Computed values

Ag5Cu3 in P4/mmm
functional: HSE06
density of states within about 0.4 eV of the Fermi energy: 0.244 states/eV per atom

GaPtRh6 in C2/m, Pt_Ga[0] center, periodic cell with 32 atoms
functional: optB88-vdW
density of states within about 0.4 eV of the Fermi energy: 1.293 states/eV per atom

Cu6InSi in Pmm2
functional: LDA
density of states within about 0.4 eV of the Fermi energy: 0.284 states/eV per atom

ordered SrMg2Sn0.5Ge1.5 in C222
functional: v2-sregTM
remark: doubtful
density of states within about 0.4 eV of the Fermi energy: 0.191 states/eV per atom

Zr3Co4Ge2Si2 in Immm, neutral Co-on-Ge antisite, 33-atom cell
functional: LDA
density of states within about 0.4 eV of the Fermi energy: 0.808 states/eV per atom

BaGa2Si2 in Cmcm, neutral Ga vacancy, 30-atom cell
functional: PBEsol
density of states within about 0.4 eV of the Fermi energy: 0.270 states/eV per atom

MgCu5 in P6/mmm, neutral Cu vacancy (8-fold site), 36-atom cell
functional: r²SCAN+rVV10
density of states within about 0.4 eV of the Fermi energy: 0.331 states/eV per atom

AlBaCaPt in R3m
functional: HSE06
density of states within about 0.4 eV of the Fermi energy: 0.753 states/eV per atom